Computed values

At the PBEsol level, the (100) surface of SrAuCuSi2 [I-4m2] (8.5 Å thin film) shows a work function φ of 3.91 eV.
According to r2SCAN, a neutral As vacancy in Ti2NAs [P63/mmc] (32-atom cell) has an electronic DOS in a window of about ±0.4 eV centered on the Fermi energy of 0.426 states/eV per atom.
At the r2SCAN+D3(BJ) level, a sheet of Zr2SSe3 [Pmn2_1] (2L) (remark: doubtful) shows an electron affinity χ of 5.18 eV.
At the WC level, the (101) surface of YB2C2 [I4/mcm] (12.7 Å thin film) shows an electronic DOS in a window of about ±0.2 eV centered on the Fermi energy of 0.158 states/eV per atom.
According to r2SCAN+rVV10, the (010) surface of Sr2Ni2Sn2N [C2/m] (4.2 Å film) has a work function φ of 3.08 eV.
According to HSE06, a neutral Au-on-Ag antisite defect (6-fold site) in Ag3AuS2 [C2/c] (supercell of 24 atoms) has a computed maximum gap around the Fermi energy of 1.533 eV and a computed HOMO-LUMO gap of 1.533 eV.
At the r2SCAN level, K4Hf3TiS8 [R-3m] shows an electronic DOS in a window of about ±0.4 eV centered on the Fermi energy of 0.472 states/eV per atom and a ΔE_mix vs. R-3m KHfS2 and R-3m KTiS2 of -10.37 meV atom⁻¹.
According to HSE06, the (010) surface of HfNb2P [Cmcm] (14.7 Å thin film) has a computed bandgap of 0.00 eV.